Calculated properties

Compound, System, Method, Remark, Result
"Si-substituted InAs (F-43m, 3.12% Si occupancy on the As site, 5.6×10²⁰ cm⁻³)", "periodic array of neutral dopants, at the undoped r2SCAN+rVV10 lattice, no spin-orbit coupling", TASK on r2SCAN geometries, the same calculation in HSE06 missed its lab check, "optical bandgap increase with EF lowered rigidly in the undoped host bands to give the same hole count 0.365 eV; m_opt (pristine host, rigid-band model, equal hole density) 0.460 m₀; bare plasma frequency ωp of the pristine host under rigid-band p-type doping to the same carrier density 1.29 eV"
"Ge-substituted InAs (F-43m, 3.7% Ge occupancy on the As site, 6.6×10²⁰ cm⁻³)", "periodic array of neutral dopants, at the undoped r2SCAN+rVV10 lattice, no spin-orbit coupling", HSE06 on r2SCAN geometries, this method missed its lab check, "optical bandgap increase with EF lowered rigidly in the undoped host bands to give the same hole count 0.414 eV; m_opt (pristine host, rigid-band model, equal hole density) 0.457 m₀; bare plasma frequency ωp of the pristine host under rigid-band p-type doping to the same carrier density 1.41 eV"
"Bi-doped Ge (Fd-3m, 3.4×10²⁰ cm⁻³, 0.781 at.% substitutional Bi)", "periodic array of neutral dopants, at the undoped r2SCAN lattice, no spin-orbit coupling, conduction band edge taken at L", LAK on r2SCAN geometries, the same calculation in HSE06 missed its lab check; the sampled k-points may miss some valleys, absorption-edge blueshift for the pristine host with as many added electrons and a uniform compensating background 0.256 eV; optical effective mass for the same electron doping modelled by a uniform neutralising background instead of dopants 0.158 m₀; Drude plasma frequency of the pristine host with the same electron concentration and a uniform compensating background 1.73 eV
"Ge-substituted InAs (F-43m, 1.56% Ge occupancy on the In site, 2.8×10²⁰ cm⁻³)", "periodic array of neutral dopants, at the undoped r2SCAN+rVV10 lattice, no spin-orbit coupling", r2SCAN, the same calculation in HSE06 missed its lab check; the sampled k-points may miss some valleys, absorption-edge blueshift for the pristine host with as many added electrons and a uniform compensating background 1.287 eV; optical effective mass for the same electron doping modelled by a uniform neutralising background instead of dopants 0.233 m₀; Drude plasma frequency of the pristine host with the same electron concentration and a uniform compensating background 1.28 eV
"heavily cadmium-doped InAs (F-43m, 1.1×10²¹ dopant atoms/cm³ on 6.25% of the indium sites)", "periodic array of neutral dopants, at the undoped r2SCAN+rVV10 lattice, no spin-orbit coupling", TASK on r2SCAN geometries, the same calculation in HSE06 missed its lab check, blue shift of the absorption edge 0.570 eV; hole effective mass from the plasma frequency 0.490 m₀; ωp (unscreened) 1.77 eV
InGaZnO4 (space group R3m) doped with 3.1×10²¹ cm⁻³ La on 25% of the Zn sites, "crystal with Ga and Zn in separate layers, periodic array of neutral dopants, at the undoped r2SCAN lattice, no spin-orbit coupling", LAK on r2SCAN geometries, the same calculation in HSE06 missed its lab check, absorption-edge blueshift of the pristine host in the rigid-band approximation (RBA) at equivalent electron doping 1.960 eV; optical effective mass for the same electron doping modeled by a rigid Fermi-level shift in the undoped host 0.646 m₀; unscreened free-carrier plasma energy from rigid filling of the undoped host's conduction bands to the same electron concentration 2.56 eV
InGaZnO4 (R3m) with Hf on 6.25% of the In sites (7.7×10²⁰ cm⁻³), "crystal with Ga and Zn in separate layers, periodic array of neutral dopants, at the undoped r2SCAN lattice, site symmetry 3m, no spin-orbit coupling", r2SCAN, "the same calculation in HSE06 missed its lab check; another form is close in energy, and other methods may prefer it", absorption-edge blueshift of the pristine host in the rigid-band approximation (RBA) at equivalent electron doping 1.005 eV; optical effective mass for the same electron doping modeled by a rigid Fermi-level shift in the undoped host 0.391 m₀; unscreened free-carrier plasma energy from rigid filling of the undoped host's conduction bands to the same electron concentration 1.64 eV
"heavily magnesium-doped InAs (F-43m, 1.1×10²¹ dopant atoms/cm³ on 6.25% of the indium sites)", "periodic array of neutral dopants, at the undoped r2SCAN+rVV10 lattice, no spin-orbit coupling", HSE06 on r2SCAN geometries, this method missed its lab check, "optical bandgap increase with EF lowered rigidly in the undoped host bands to give the same hole count 0.592 eV; m_opt (pristine host, rigid-band model, equal hole density) 0.477 m₀; bare plasma frequency ωp of the pristine host under rigid-band p-type doping to the same carrier density 1.79 eV"
β-Ga2O3 (space group C2/m) doped with 6.3×10²⁰ cm⁻³ H substituting for 1.11% of the O, "periodic array of neutral dopants, site beside 3 Ga (1 of them tetrahedral), at the undoped r2SCAN lattice, site symmetry m, no spin-orbit coupling", LAK on r2SCAN geometries, "the same calculation in HSE06 missed its lab check; another form is close in energy, and other methods may prefer it", absorption-edge blueshift of the pristine host in the rigid-band approximation (RBA) at equivalent electron doping 0.828 eV; optical effective mass for the same electron doping modeled by a rigid Fermi-level shift in the undoped host 0.393 m₀; unscreened free-carrier plasma energy from rigid filling of the undoped host's conduction bands to the same electron concentration 1.49 eV
bulk ZnO (P63mc) in which bromine occupies 2.78% of the oxygen positions (impurity density 1.2×10²¹ cm⁻³), "periodic array of neutral dopants, at the undoped r2SCAN lattice, no spin-orbit coupling", TASK on r2SCAN geometries, the same calculation in HSE06 missed its lab check, absorption-edge blueshift of the pristine host in the rigid-band approximation (RBA) at equivalent electron doping 1.281 eV; optical effective mass for the same electron doping modeled by a rigid Fermi-level shift in the undoped host 0.460 m₀; unscreened free-carrier plasma energy from rigid filling of the undoped host's conduction bands to the same electron concentration 1.88 eV
InGaZnO4 (space group R3m) doped with 3.1×10²¹ cm⁻³ Ge on 25% of the Ga sites, "crystal with Ga and Zn in separate layers, periodic array of neutral dopants, at the undoped r2SCAN lattice, no spin-orbit coupling", LAK on r2SCAN geometries, the same calculation in HSE06 missed its lab check, absorption-edge blueshift of the pristine host in the rigid-band approximation (RBA) at equivalent electron doping 1.960 eV; optical effective mass for the same electron doping modeled by a rigid Fermi-level shift in the undoped host 0.646 m₀; unscreened free-carrier plasma energy from rigid filling of the undoped host's conduction bands to the same electron concentration 2.56 eV
β-Ga2O3 (space group C2/m) doped with 1.6×10²¹ cm⁻³ Ce (4.17% substitution on the Ga sublattice), "periodic array of neutral dopants, site beside 6 O, at the undoped r2SCAN lattice, site symmetry m, no spin-orbit coupling", LAK on r2SCAN geometries, "the same calculation in HSE06 missed its lab check; dopant states pin the Fermi level, so the carrier count is an estimate", absorption-edge blueshift of the pristine host in the rigid-band approximation (RBA) at equivalent electron doping 0.367 eV; optical effective mass for the same electron doping modeled by a rigid Fermi-level shift in the undoped host 0.321 m₀; unscreened free-carrier plasma energy from rigid filling of the undoped host's conduction bands to the same electron concentration 0.826 eV
"heavily carbon-doped InP (F-43m, 1.2×10²¹ dopant atoms/cm³ on 6.25% of the phosphorus sites)", "periodic array of neutral dopants, at the undoped r2SCAN+rVV10 lattice, no spin-orbit coupling", TASK on r2SCAN geometries, the same calculation in HSE06 missed its lab check, blue shift of the absorption edge 0.226 eV; hole effective mass from the plasma frequency 0.537 m₀; ωp (unscreened) 1.77 eV
"Ge-substituted GaAs (F-43m, 3.12% Ge occupancy on the As site, 6.9×10²⁰ cm⁻³)", "periodic array of neutral dopants, at the undoped r2SCAN lattice, no spin-orbit coupling", r2SCAN, the same calculation in HSE06 missed its lab check, blue shift of the absorption edge 0.361 eV; hole effective mass from the plasma frequency 0.405 m₀; ωp (unscreened) 1.53 eV
bulk GaN (P63mc) in which oxygen occupies 2.78% of the nitrogen positions (impurity density 1.2×10²¹ cm⁻³), "periodic array of neutral dopants, at the undoped r2SCAN lattice, no spin-orbit coupling", r2SCAN, the same calculation in HSE06 missed its lab check, absorption-edge blueshift of the pristine host in the rigid-band approximation (RBA) at equivalent electron doping 1.526 eV; optical effective mass for the same electron doping modeled by a rigid Fermi-level shift in the undoped host 0.463 m₀; unscreened free-carrier plasma energy from rigid filling of the undoped host's conduction bands to the same electron concentration 1.91 eV
InGaZnO4 (space group R3m) doped with 3.1×10²¹ cm⁻³ Nb on 25% of the In sites, "crystal with Ga and Zn in separate layers, periodic array of neutral dopants, at the undoped r2SCAN lattice, site symmetry 3m, no spin-orbit coupling", r2SCAN, "the same calculation in HSE06 missed its lab check; another form is close in energy, and other methods may prefer it; dopant states pin the Fermi level, so the carrier count is an estimate", absorption-edge blueshift of the pristine host in the rigid-band approximation (RBA) at equivalent electron doping 1.309 eV; optical effective mass for the same electron doping modeled by a rigid Fermi-level shift in the undoped host 0.453 m₀; unscreened free-carrier plasma energy from rigid filling of the undoped host's conduction bands to the same electron concentration 1.98 eV
InGaZnO4 (space group R3m) doped with 1.4×10²¹ cm⁻³ Hf on 11.1% of the In sites, "crystal with Ga and Zn in separate layers, periodic array of neutral dopants, at the undoped r2SCAN lattice, site symmetry m, no spin-orbit coupling", r2SCAN, "the same calculation in HSE06 missed its lab check; another form is close in energy, and other methods may prefer it", absorption-edge blueshift of the pristine host in the rigid-band approximation (RBA) at equivalent electron doping 1.350 eV; optical effective mass for the same electron doping modeled by a rigid Fermi-level shift in the undoped host 0.467 m₀; unscreened free-carrier plasma energy from rigid filling of the undoped host's conduction bands to the same electron concentration 2.01 eV
"Mg-substituted InP (F-43m, 1.56% Mg occupancy on the In site, 3.1×10²⁰ cm⁻³)", "periodic array of neutral dopants, at the undoped r2SCAN+rVV10 lattice, no spin-orbit coupling", r2SCAN, the same calculation in HSE06 missed its lab check, blue shift of the absorption edge 0.229 eV; hole effective mass from the plasma frequency 0.510 m₀; ωp (unscreened) 0.911 eV
"Hf-substituted In2O3 (Ia-3, 3.12% of In atoms replaced, dopant density 9.5×10²⁰ cm⁻³)", "periodic array of neutral dopants, site beside 6 O, at the undoped r2SCAN lattice, site symmetry 2, no spin-orbit coupling", LAK on r2SCAN geometries, "the same calculation in HSE06 missed its lab check; another form is close in energy, and other methods may prefer it", absorption-edge blueshift of the pristine host in the rigid-band approximation (RBA) at equivalent electron doping 1.184 eV; optical effective mass for the same electron doping modeled by a rigid Fermi-level shift in the undoped host 0.392 m₀; unscreened free-carrier plasma energy from rigid filling of the undoped host's conduction bands to the same electron concentration 1.83 eV
"Be-substituted InP (F-43m, 3.7% Be occupancy on the In site, 7.3×10²⁰ cm⁻³)", "periodic array of neutral dopants, at the undoped r2SCAN+rVV10 lattice, no spin-orbit coupling", r2SCAN, the same calculation in HSE06 missed its lab check, "optical bandgap increase with EF lowered rigidly in the undoped host bands to give the same hole count 0.359 eV; m_opt (pristine host, rigid-band model, equal hole density) 0.517 m₀; bare plasma frequency ωp of the pristine host under rigid-band p-type doping to the same carrier density 1.39 eV"
"heavily magnesium-doped GaAs (F-43m, 1.4×10²¹ dopant atoms/cm³ on 6.25% of the gallium sites)", "periodic array of neutral dopants, at the undoped r2SCAN lattice, no spin-orbit coupling", LAK on r2SCAN geometries, the same calculation in HSE06 missed its lab check, blue shift of the absorption edge 0.662 eV; hole effective mass from the plasma frequency 0.491 m₀; ωp (unscreened) 1.96 eV
InGaZnO4 (space group R3m) doped with 1.4×10²¹ cm⁻³ Si on 11.1% of the Zn sites, "crystal with Ga and Zn in separate layers, periodic array of neutral dopants, at the undoped r2SCAN lattice, no spin-orbit coupling", HSE06 on r2SCAN geometries, this method missed its lab check, absorption-edge blueshift of the pristine host in the rigid-band approximation (RBA) at equivalent electron doping 1.902 eV; optical effective mass for the same electron doping modeled by a rigid Fermi-level shift in the undoped host 0.619 m₀; unscreened free-carrier plasma energy from rigid filling of the undoped host's conduction bands to the same electron concentration 2.46 eV
"In-doped Ge (Fd-3m, 6.8×10²⁰ cm⁻³, 1.56 at.% substitutional In)", "periodic array of neutral dopants, at the undoped r2SCAN lattice, no spin-orbit coupling, conduction band edge taken at L", r2SCAN, the same calculation in HSE06 missed its lab check, blue shift of the absorption edge 0.552 eV; hole effective mass from the plasma frequency 0.289 m₀; ωp (unscreened) 1.81 eV
β-Ga2O3 (C2/m) with Hf on 1.67% of the Ga sites (6.3×10²⁰ cm⁻³), "periodic array of neutral dopants, site beside 6 O, at the undoped r2SCAN lattice, no spin-orbit coupling", r2SCAN, the same calculation in HSE06 missed its lab check, absorption-edge blueshift of the pristine host in the rigid-band approximation (RBA) at equivalent electron doping 0.845 eV; optical effective mass for the same electron doping modeled by a rigid Fermi-level shift in the undoped host 0.390 m₀; unscreened free-carrier plasma energy from rigid filling of the undoped host's conduction bands to the same electron concentration 1.50 eV
P6₃mc phase of GaN with 1.39% of its gallium atoms replaced by tin (6.1×10²⁰ cm⁻³), "periodic array of neutral dopants, at the undoped r2SCAN lattice, no spin-orbit coupling", TASK on r2SCAN geometries, the same calculation in HSE06 missed its lab check, absorption-edge blueshift of the pristine host in the rigid-band approximation (RBA) at equivalent electron doping 1.070 eV; optical effective mass for the same electron doping modeled by a rigid Fermi-level shift in the undoped host 0.363 m₀; unscreened free-carrier plasma energy from rigid filling of the undoped host's conduction bands to the same electron concentration 1.52 eV
Ge (Fd-3m) with As on 0.781% of the Ge sites (3.4×10²⁰ cm⁻³), "periodic array of neutral dopants, at the undoped r2SCAN lattice, no spin-orbit coupling, conduction band edge taken at L", LAK on r2SCAN geometries, the same calculation in HSE06 missed its lab check; the sampled k-points may miss some valleys, absorption-edge blueshift for the pristine host with as many added electrons and a uniform compensating background 0.256 eV; optical effective mass for the same electron doping modelled by a uniform neutralising background instead of dopants 0.158 m₀; Drude plasma frequency of the pristine host with the same electron concentration and a uniform compensating background 1.73 eV
"heavily magnesium-doped InP (F-43m, 1.2×10²¹ dopant atoms/cm³ on 6.25% of the indium sites)", "periodic array of neutral dopants, at the undoped r2SCAN+rVV10 lattice, no spin-orbit coupling", r2SCAN, the same calculation in HSE06 missed its lab check, "optical bandgap increase with EF lowered rigidly in the undoped host bands to give the same hole count 0.519 eV; m_opt (pristine host, rigid-band model, equal hole density) 0.540 m₀; bare plasma frequency ωp of the pristine host under rigid-band p-type doping to the same carrier density 1.77 eV"
InGaZnO4 (R3m) with Sb on 25% of the Zn sites (3.1×10²¹ cm⁻³), "crystal with Ga and Zn in separate layers, periodic array of neutral dopants, at the undoped r2SCAN lattice, site symmetry m, no spin-orbit coupling", HSE06 on r2SCAN geometries, this method missed its lab check, absorption-edge blueshift of the pristine host in the rigid-band approximation (RBA) at equivalent electron doping 2.012 eV; optical effective mass for the same electron doping modeled by a rigid Fermi-level shift in the undoped host 0.637 m₀; unscreened free-carrier plasma energy from rigid filling of the undoped host's conduction bands to the same electron concentration 2.58 eV
"heavily germanium-doped GaAs (F-43m, 1.4×10²¹ dopant atoms/cm³ on 6.25% of the arsenic sites)", "periodic array of neutral dopants, at the undoped r2SCAN lattice, no spin-orbit coupling", TASK on r2SCAN geometries, the same calculation in HSE06 missed its lab check, "optical bandgap increase with EF lowered rigidly in the undoped host bands to give the same hole count 0.637 eV; m_opt (pristine host, rigid-band model, equal hole density) 0.425 m₀; bare plasma frequency ωp of the pristine host under rigid-band p-type doping to the same carrier density 2.11 eV"
"Ge-substituted GaAs (F-43m, 3.7% Ge occupancy on the As site, 8.1×10²⁰ cm⁻³)", "periodic array of neutral dopants, at the undoped r2SCAN lattice, no spin-orbit coupling", r2SCAN, the same calculation in HSE06 missed its lab check, blue shift of the absorption edge 0.387 eV; hole effective mass from the plasma frequency 0.411 m₀; ωp (unscreened) 1.65 eV
InP (F-43m) with Si on 3.12% of the P sites (6.1×10²⁰ cm⁻³), "periodic array of neutral dopants, at the undoped r2SCAN+rVV10 lattice, no spin-orbit coupling", LAK on r2SCAN geometries, the same calculation in HSE06 missed its lab check, blue shift of the absorption edge 0.219 eV; hole effective mass from the plasma frequency 0.557 m₀; ωp (unscreened) 1.23 eV
β-Ga2O3 (C2/m) with Sn on 8.33% of the Ga sites (3.2×10²¹ cm⁻³), "periodic array of neutral dopants, site beside 6 O, at the undoped r2SCAN lattice, site symmetry m, no spin-orbit coupling", TASK on r2SCAN geometries, the same calculation in HSE06 missed its lab check, absorption-edge blueshift of the pristine host in the rigid-band approximation (RBA) at equivalent electron doping 1.821 eV; optical effective mass for the same electron doping modeled by a rigid Fermi-level shift in the undoped host 0.597 m₀; unscreened free-carrier plasma energy from rigid filling of the undoped host's conduction bands to the same electron concentration 2.71 eV